According to r2SCAN+D3(BJ), the (11-20) surface of TaTi2SiC4 (space group P3m1) (8.2 Å film) has an electron work function of 3.54 eV.

At the r²SCAN level, the (001) surface of orthorhombic Ni$_{4}$Nb (space group Imma) (18.3 Å film) shows an electron work function of 4.77 eV.

At the TASK level, the (001) surface of monoclinic Pd$_{5}$V$_{2}$ (space group C2/c) (3.5 Å film) (remark: doubtful) shows an electron work function of 3.56 eV.

At the r2SCAN+SOC level, the (001) surface of monoclinic Al$_{2}$PdPt$_{8}$ (space group C2/m) (11.9 Å film) shows an electron work function of 4.94 eV.

At the mBEEF level, the (10$\bar{1}$0) surface of hexagonal Sn$_{2}$In$_{3}$NiY$_{3}$ (space group P$\bar{6}$2m) (19.5 Å film) shows an electron work function of 3.61 eV.

At the r²SCAN level, the (100) surface of tetragonal PtMgBaGe$_{2}$ (space group I$\bar{4}$m2) (6.6 Å film) shows an electron work function of 3.36 eV.

According to r2SCAN+SOC, the (101) surface of Zr5Mo (space group P4/mmm) (12.7 Å film) (remark: doubtful: the cells may differ in a second way, such as a distortion that only some of them made, so their differences needn't come from the stated change) has an electron work function of 3.37 eV.

According to HSE, the (11$\bar{2}$0) surface of rhombohedral Nb$_{3}$ZrC$_{3}$ (space group R3m) (6.3 Å film) has an electron work function of 3.33 eV.

According to MS0, the (100) surface of LaAgO (space group P4/nmm) (10.0 Å film) has an electron work function of 2.27 eV.

At the GGA-PBEsol level, a (0001)-cut slab of MnCr$_{2}$ (about 12 Å thick ({111} on the underlying cubic axes), with Mo for the outermost Cr) shows an electron work function of 3.81 eV.

At the r²SCAN level, the (11$\bar{2}$0) surface of rhombohedral Al$_{4}$AgCo$_{2}$ (space group R3m) (4.2 Å film) shows an electron work function of 4.32 eV.

According to HSE, the (001) surface of PdNi2P (space group Cmcm) (6.5 Å film) has an electron work function of 4.09 eV.

At the r²SCAN level, the (010) surface of Ag2InSe2S (space group Cc) (6.2 Å film) shows an electron work function of 5.93 eV.

At the optB86b-vdW level, silicon at the gallium position in a sheet of Ga$_{2}$Mn$_{2}$Se$_{5}$ (25% Si) (remark: not the ground state; doubtful) shows an electron work function of 4.14 eV.

At the vdW-DF-cx level, the (001) surface of tetragonal Ni$_{4}$SrP$_{2}$ (space group P4$_{2}$/mnm) (3.5 Å film) shows an electron work function of 2.69 eV.

At the HSE12 level, the (100) surface of orthorhombic Ga$_{2}$Pd$_{2}$Ba$_{3}$ (space group Immm) (8.7 Å film) shows an electron work function of 2.57 eV.